First-principles data

crystal & system & method & remark & result \\
\hline
amorphous HfO2 with 6.7 OH/nm² & Hf(NO3)4 adsorbed on a full inhibitor layer of aniline (bound by aniline + OH* → C6H6N* + H2O; 4.2 per nm²), in-plane cell area 1.19 nm² & r2SCAN+rVV10 & not checked against measurements; one patch of a glass that a learned potential made & molecular adsorption energy, E(surface + molecule) − E(surface) − E(molecule) -0.51 eV \\
clean Cu(111) & reaction [C4H9S]* + SiH3(NSi2H6) → NSi2H6* + [C4H9S]SiH3 at a full inhibitor layer of butanethiol (bound by BuSH → C4H9S* + ½ H2; 6.1 per nm²), less one molecule per cell,, 1.48 nm² surface unit cell, gas-phase pressure of 10 Pa & transition-state theory on r2SCAN+rVV10 & not checked against measurements; an unconfirmed saddle; other bonds change too; with estimated vibrations & log10(net TOF / s⁻¹) at 150 °C, without competing reactions -21.1; log10(net TOF / s⁻¹) at 250 °C, without competing reactions -17.5; log10(net TOF / s⁻¹) at 350 °C, without competing reactions -15.0 \\
β-Si3N4(0001) with Si-H and NH surface densities of 6.0 and 6.0 nm⁻² & reaction Ru(dmbd)(CO)3 → Ru(dmbd)(CO)2* + CO (Ru(dmbd)(CO)3 = tricarbonyl(2,3-dimethylbutadiene)ruthenium), in-plane cell area 1.50 nm² & rev-vdW-DF2//r2SCAN+rVV10 & not checked against measurements & ΔE, separated reactants → adsorbed products 1.44 eV; reaction energy from the separated reactants to the separated products 1.58 eV; byproduct desorption energy, E_des 0.13 eV \\
amorphous SiO2 with 4.1 OH/nm² & reaction [C8H17O3P]H* + MoO2Cl2 → [C8H17O3P]MoO2Cl* + HCl at a full inhibitor layer of octylphosphonic acid (bound by OctPO3H2 + OH* → PC8H18O3* + H2O; 4.1 per nm²), 1.45 nm² surface unit cell, gas-phase pressure of 10 Pa & transition-state theory on rev-vdW-DF2//r2SCAN+rVV10 & not checked against measurements; a chelated product may be lower; an unconfirmed saddle; one patch of a glass that a learned potential made; the separated products may be too high; the slab has a lower form; with estimated vibrations & log10(net TOF / s⁻¹) at 250 °C, without competing reactions -7.0; log10(net TOF / s⁻¹) at 400 °C, without competing reactions -5.5; log10(net TOF / s⁻¹) at 550 °C, without competing reactions -4.6 \\